Computed values

compound, symmetry, system, method, remark, electron effective mass m* [m₀], measured
CdSeMoO6, -, "nanosheet, -1.5% in-plane biaxial strain", rSCAN, -, 1.76, -
CaCl2-type CaBr2, -, uniaxial strain ∥ [010]: +1%, DFT (PBEsol), -, 0.77, -
Sr2HfTiO6, P4/mmm, at p = 10 GPa, DFT (PBEsol), doubtful, 0.62, -
GeSi9, R3m, uniaxial strain ∥ [1-100]: +1%, GFN1-xTB (tight binding), -, 0.34, -
LaSc2S4Br, P4/mmm, strained +4.5% in shear between [001] and [100], DFT (PBE), -, 0.73, -
YGaN2, I41/amd, on the lattice of YAlN2, MS2, -, 0.43, -
Hf2SnSiO8, I-4m2, "(001) biaxial strain, ε∥ = +3%, ε⊥ = 0", DFT-LDA, -, 0.56, -
SnWO5, Pmn21, -, DFT (PBEsol), -, 0.64, -
AlB7N8, P-6m2, at 3 GPa, PBE+D3(BJ), -, 0.54, -
MgZnO2, Cm, uniaxial strain ∥ [010]: +4.5%, DFT (PBE), -, 0.26, -
KLaSn2O6, Amm2, +1% isotropic strain within the (010) plane, DFT (PBE), -, 0.18, -
rutile GeO2, -, "(001) biaxial strain, ε∥ = +1%, ε⊥ = 0", DFT (PBEsol), -, 0.22, -
TiO2, Fd-3m, -2.25% isotropic strain within the (110) plane, GFN1-xTB (tight binding), -, 1.71, "unstrained TiO2 (anatase, I41/amd): electron mass = 1 m_e (approximate)"
α-MgSO4, -, uniaxial strain ∥ [010]: -2.25%, DFT (r2SCAN), -, 0.49, -
HfZrSn2S8, C2/m, uniaxial strain ∥ [010]: -0.5%, DFT (PBE), -, 0.21, -
CsAlO2, Fd-3m, -, DFT (PBE), -, 0.35, -
Sc2O2S, I4/mmm, lattice parameters set to Sc2O2Se values, DFT (PBE), -, 4.56, -
Pb2HfSnO6, Pmm2, -, DFT (PBE), -, 0.43, -
Hf3ZrO8, P-4m2, +1.6% isotropic strain within the (100) plane, DFT (PBEsol), -, 0.97, -
LuF3, P-3c1, uniaxial strain ∥ [0001]: +1.2%, DFT (PBEsol), doubtful, 0.70, -
W2Mo2SeTe7, P3m1, -, DFT (PBE), -, 0.56, -
21R-SiC, -, "under uniaxial strain of +1.5% in the [1-100] direction, other dimensions fixed", DFT (PBEsol), -, 0.43, unstrained SiC (phase not stated): electron mass = 0.6 m_e (mean value)
sulvanite-type Cu3TaSe4, -, "under uniaxial strain of +2.4% in the [111] direction, other dimensions fixed", optB88-vdW, -, 1.11, -
WMoS2Te2, -, sheet, vdW-DF-cx, -, 0.45, -